Computed values

| crystal | symmetry | case | theory | remark | result |
|---|---|---|---|---|---|
| Cs2PtF4BrCl | I4mm, No. 107 | - | PBEsol | doubtful: the cell and its end members may not have kept one structure | alloy formation enthalpy from the I4/mmm parent compounds Cs2PtF4Cl2 and Cs2PtF4Br2 1.359 meV/atom |
| NaO2Cl(110) | C2/c, No. 15 | 12.9 Å thick | HSE06 | - | avg. NN distance r_NN 1.766 Å; film thickness measured between the outermost atomic centers 11.92 Å; smallest interatomic separation 1.552 Å |
| MgTiN2 (magnesium titanium nitride) | R-3m, No. 166 | - | HSE06 | - | enthalpy of formation -1.46 eV per atom |
| CaZn2Bi2 intermetallic | P-3m1, No. 164 | (10-11) face, 7.0 Å thick | HSE06 | - | EA 3.80 eV |
| Rb2MgZn2Se4 (rubidium magnesium zinc selenide) | C2/m, No. 12 | (010) face, 4.0 Å thick | HSE06 | - | VBM depth below vacuum 5.32 eV |
| YLuO3 | R-3 | (10-11) surface, 9.3 Å film | HSE06 | - | surface energy 1.76 J/m² |
| Ti5IrGa2 intermetallic | I4/mmm, No. 139 | - | LDA | - | density of states within about 0.2 eV of the Fermi energy 0.699 states/eV per atom |
| ScAgTe2O8(010) | Cmmm, No. 65 | 3.6 Å thick | HSEsol | - | VBM depth below vacuum 6.45 eV |
| Cd2Zn2S3Te | Pm, No. 6 | Ga at the Zn position (Ga_Zn) (next to 3 S and 1 Te), 1-in-8 replacement | PET-MAD-S 1.6 (machine-learned potential) | - | substitutional energy 0.96 eV |
| NbNiAl2 intermetallic | P4/mmm, No. 123 | (110) face, 8.0 Å thick | HSE06 | - | density of states within about 0.2 eV of the Fermi energy 0.416 states/eV per atom |
| NbRuCoAg intermetallic | Pmmm, No. 47 | Au at the Co position (Au_Co), 1-in-8 replacement | optB88-vdW | - | density of states within about 0.4 eV of the Fermi energy 0.749 states/eV per atom; spin polarisation near the Fermi level -37.41 %; cell spin magnetic moment 4.1 μB; largest on-site spin moment 0.836 μB |
| Ba5AuAg4 | P4/mmm | neutral Ba-on-Au antisite, 40-atom cell | r²SCAN | - | mean outward relaxation of the nearest neighbours around the defect 0.238 Å; maximum host-atom displacement 0.285 Å |
| LiOsF6 (lithium osmium fluoride) | R-3, No. 148 | (10-10) face, 4.6 Å thick | HSE06 | - | EA 6.23 eV |
| ZnAl5S8 | F-43m | Se substituting for S (next to 3 Al and 1 Zn), 1 in 32 | LDA | doubtful: it includes the strain energy of another functional's geometry | substitutional energy 0.73 eV |
| Zr2AlN | R-3m | (11-20) surface, 6.4 Å film | r²SCAN+rVV10 | - | density of states within about 0.2 eV of the Fermi energy 0.552 states/eV per atom |
| AuCoF6 | P-1 | - | PBEsol+DMFT | - | maximum long-time d-shell magnetic moment in the paramagnetic phase 3.774 μB; max. d-shell μ_inst 3.802 μB |
| BaCoGa6 | P4/mmm | Cu substituting for Co, 1 in 4 | PBEsol | - | substitutional energy -0.09 eV |
| YNb2Pd9 intermetallic | P4/mmm, No. 123 | neutral Nb on the Pd site (Nb_Pd) (site 3 of 4), supercell of 24 atoms | optB88-vdW | - | density of states within about 0.4 eV of the Fermi energy 0.539 states/eV per atom |
| stannous sulfide(001) | P212121, No. 19 | 13.9 Å thick | r²SCAN | doubtful: it includes the strain energy of another functional's geometry | surface energy 0.21 J/m² |
| Zr5Al2Sn intermetallic | Fmmm, No. 69 | neutral vacancy on the Zr sublattice (V_Zr) (14-fold site), 32-atom supercell, elemental reference states | HSE06 | doubtful: it includes the strain energy of another functional's geometry | E_f 2.54 eV |
| CdHg3Te4 (cadmium mercury telluride) | Amm2, No. 38 | - | MACE-MPA-0+D3(BJ) (machine-learned potential) | - | alloy formation enthalpy from the P42/mnm parent compounds CdTe and HgTe 0.687 meV/atom |
| LuCo2Ge2 | I4/mmm | (100) surface, 3.9 Å film | r²SCAN | - | avg. NN distance r_NN 2.376 Å; film thickness measured between the outermost atomic centers 2.838 Å; smallest interatomic separation 2.319 Å |
| Cs2BrClF2 | I4mm | - | PBEsol | - | theoretical largest gap near E_F 2.860 eV; theoretical HOMO-LUMO gap 2.860 eV |
| NbMo3S3Se5 | Cm, No. 8 | N at the S position (N_S) (next to 2 Mo and 1 Nb), 1-in-6 replacement | LDA | doubtful: the average over energy may be far from the value at the Fermi level itself, and can even change the other way | density of states within about 0.4 eV of the Fermi energy 0.344 states/eV per atom |